{"formula": "gaseous LuBr", "case": "name: lutetium monobromide", "xc": "binary-encounter-Bethe (BEB) theory on G0W0 levels//ωB97X-D3(BJ)", "remark": "not checked against measurements", "total electron-impact ionization cross section at 50 eV [Å²]": 9.92, "total electron-impact ionization cross section at 70 eV [Å²]": 9.88, "total electron-impact ionization cross section at 100 eV [Å²]": 9.27, "total electron-impact ionization cross section at 200 eV [Å²]": 7.25, "total electron-impact ionization cross section at 500 eV [Å²]": 4.54, "total electron-impact ionization cross section at 1000 eV [Å²]": 2.97}
{"formula": "gaseous RuEt", "case": "name: ethylruthenium", "xc": "binary-encounter-Bethe (BEB) theory on G0W0 levels//ωB97X-D3(BJ)", "remark": "not checked against measurements; a species has a lower, rearranged form", "total electron-impact ionization cross section at 50 eV [Å²]": 14.5, "total electron-impact ionization cross section at 70 eV [Å²]": 14.9, "total electron-impact ionization cross section at 100 eV [Å²]": 14.2, "total electron-impact ionization cross section at 200 eV [Å²]": 11.1, "total electron-impact ionization cross section at 500 eV [Å²]": 6.47, "total electron-impact ionization cross section at 1000 eV [Å²]": 3.91}
{"formula": "gaseous IrCp(SMe2)", "case": "name: (cyclopentadienyl)(dimethyl sulfide)iridium", "xc": "binary-encounter-Bethe (BEB) theory on G0W0 levels//ωB97X-D3(BJ)", "remark": "not checked against measurements; a ground state's spin is unsure", "total electron-impact ionization cross section at 50 eV [Å²]": 32.6, "total electron-impact ionization cross section at 70 eV [Å²]": 33.4, "total electron-impact ionization cross section at 100 eV [Å²]": 31.7, "total electron-impact ionization cross section at 200 eV [Å²]": 24.5, "total electron-impact ionization cross section at 500 eV [Å²]": 14.1, "total electron-impact ionization cross section at 1000 eV [Å²]": 8.47}
{"formula": "gaseous InMe(NH2)", "case": "name: amido(methyl)indium", "xc": "binary-encounter-Bethe (BEB) theory on G0W0 levels//ωB97X-D3(BJ)", "remark": "not checked against measurements", "total electron-impact ionization cross section at 50 eV [Å²]": 10.6, "total electron-impact ionization cross section at 70 eV [Å²]": 11.1, "total electron-impact ionization cross section at 100 eV [Å²]": 10.8, "total electron-impact ionization cross section at 200 eV [Å²]": 8.72, "total electron-impact ionization cross section at 500 eV [Å²]": 5.26, "total electron-impact ionization cross section at 1000 eV [Å²]": 3.24}
{"formula": "gaseous Ir(EtCp)(C2H4)", "case": "name: (ethylcyclopentadienyl)(ethylene)iridium", "xc": "binary-encounter-Bethe (BEB) theory on G0W0 levels//ωB97X-D3(BJ)", "remark": "not checked against measurements", "total electron-impact ionization cross section at 50 eV [Å²]": 31.4, "total electron-impact ionization cross section at 70 eV [Å²]": 32.6, "total electron-impact ionization cross section at 100 eV [Å²]": 31.3, "total electron-impact ionization cross section at 200 eV [Å²]": 24.5, "total electron-impact ionization cross section at 500 eV [Å²]": 14.2, "total electron-impact ionization cross section at 1000 eV [Å²]": 8.58}
{"formula": "gaseous Ni(C2Me2)(CO)2", "case": "name: (2-butyne)dicarbonylnickel", "xc": "binary-encounter-Bethe (BEB) theory on G0W0 levels//ωB97X-D3(BJ)", "remark": "not checked against measurements", "total electron-impact ionization cross section at 50 eV [Å²]": 17.9, "total electron-impact ionization cross section at 70 eV [Å²]": 19.8, "total electron-impact ionization cross section at 100 eV [Å²]": 20.1, "total electron-impact ionization cross section at 200 eV [Å²]": 17.4, "total electron-impact ionization cross section at 500 eV [Å²]": 11.1, "total electron-impact ionization cross section at 1000 eV [Å²]": 6.98}
{"formula": "gaseous Ru(dmbd)", "case": "name: (2,3-dimethylbutadiene)ruthenium", "xc": "binary-encounter-Bethe (BEB) theory on G0W0 levels//ωB97X-D3(BJ)", "remark": "not checked against measurements", "total electron-impact ionization cross section at 50 eV [Å²]": 25.9, "total electron-impact ionization cross section at 70 eV [Å²]": 26.6, "total electron-impact ionization cross section at 100 eV [Å²]": 25.5, "total electron-impact ionization cross section at 200 eV [Å²]": 19.9, "total electron-impact ionization cross section at 500 eV [Å²]": 11.6, "total electron-impact ionization cross section at 1000 eV [Å²]": 6.97}
{"formula": "gaseous BH(NMe2)", "case": "name: (dimethylamido)hydridoboron", "xc": "binary-encounter-Bethe (BEB) theory on G0W0 levels//ωB97X-D3(BJ)", "remark": "not checked against measurements", "total electron-impact ionization cross section at 50 eV [Å²]": 10.2, "total electron-impact ionization cross section at 70 eV [Å²]": 10.7, "total electron-impact ionization cross section at 100 eV [Å²]": 10.4, "total electron-impact ionization cross section at 200 eV [Å²]": 8.13, "total electron-impact ionization cross section at 500 eV [Å²]": 4.74, "total electron-impact ionization cross section at 1000 eV [Å²]": 2.86}